Task: estimate the r2SCAN+U+rVV10 result for Rb2CrCl5 [P4/mmm].
Answer: energy above hull 36 meV/atom and density 2.85 g/cm³